First-principles data

Si: the Si(001) surface with 1 C, 2 Si and 2 H added, structure 3e83ef was studied in PBEsol, where its energy from the start equals -1.97 eV.